DFT results

NaBaHgBi in F$\bar{4}$3m, (111) plane strained biaxially by +0.5% by QSGW -> calculated minimum vertical band gap 1.302 eV